With HISS + transition-state theory with r2SCAN prefactors, we obtain for O vacancy in a-InGaZnO4 (quench rate 270 K/ps) (168-atom model no. 8) (remark: a learned potential made the glass; not checked against measurements; corrected for the glass's own relaxation) a lg(D / cm² s⁻¹) at 100 °C, Fermi level at EC, with trapping at charge 0 of -22.6, a lg(D / cm² s⁻¹) at 200 °C, Fermi level at EC, with trapping at charge 0 of -18.1, a lg(D / cm² s⁻¹) at 300 °C, Fermi level at EC, with trapping at charge 0 of -15.2 and a lg(D / cm² s⁻¹) at 400 °C, Fermi level at EC, with trapping at charge 0 of -13.2. Calculations on amorphous indium hafnium oxide (In:Hf = 5:1 in atomic ratio) with interstitial hydrogen (155-atom model no. 3) with DD-PBE0 + transition-state theory with r2SCAN prefactors (remark: a learned potential made the glass; the activation energy is too high, to judge by measurements on In-Ga-Zn oxides) yield a log10 diffusion coefficient (cm²/s) of the defect with charge +1 at T = 100 °C of -16.9, a log10 diffusion coefficient (cm²/s) of the defect with charge +1 at T = 200 °C of -13.7, a log10 diffusion coefficient (cm²/s) of the defect with charge +1 at T = 300 °C of -11.5 and a log10 diffusion coefficient (cm²/s) of the defect with charge +1 at T = 400 °C of -10.0. With r2SCAN + transition-state theory, we obtain for amorphous gallium zinc oxide (Ga:Zn = 2:1 in atomic ratio) with interstitial hydrogen (168-atom model no. 1) (remark: a learned potential made the glass; the activation energy is too high, to judge by measurements) a log10 diffusion coefficient (cm²/s) of the defect with charge +1 at T = 100 °C of -15.7 and a log10 diffusion coefficient (cm²/s) of the defect with charge +1 at T = 200 °C of -12.7.